Computed values

Ti2AlC (R-3m) by DFT (PBEsol) → formation energy per atom -0.72 eV per atom
Cd1 Cs1 F6 Li1 (P312) by DFT (PBEsol) → formation energy per atom -1.92 eV per atom
S5 Se1 Sn3 (Cm) by PET-MAD-S 1.6+D3(BJ) (machine-learned potential) → formation energy per atom -0.57 eV per atom
Ba1 N3 W1 (C2/m) by DFT (r2SCAN) → formation energy per atom -0.79 eV per atom
Au2 Pt3 (P-3m1) by MS0 → formation energy per atom 0.07 eV per atom
MgHgI2 (P63/mmc) by DFT (r2SCAN) → formation energy per atom -0.96 eV per atom
Mg2 Si1 (P-62m) by DFT (PBEsol) → formation energy per atom -0.12 eV per atom [measured: Mg2 Si1 (cubic, Fm-3m): formation enthalpy = -63.59 kJ/mol]
ScGaBi2S6 (Pm) by DFT (r2SCAN) → formation energy per atom -0.90 eV per atom